When the reaction O-H* + LaCp3 → O-La(C5H5)2* + CpH (LaCp3 = tris(cyclopentadienyl)lanthanum) on amorphous HfO₂ surface with an OH density of 6.7 nm⁻² (1.19 nm² cell, gas at 10 Pa) is calculated with transition-state theory on rev-vdW-DF2//r²SCAN+rVV10 (remark: this method missed its lab check on sticking probabilities; one patch of a glass that a learned potential made), the log10 of the net rate per site in s⁻¹, ignoring competing reactions (150 °C) is 4.1, the log10 of the net rate per site in s⁻¹, ignoring competing reactions (250 °C) is 4.1, the log10 of the net rate per site in s⁻¹, ignoring competing reactions (350 °C) is 4.0 and the log10 of the net rate per site in s⁻¹, ignoring competing reactions (450 °C) is 3.8.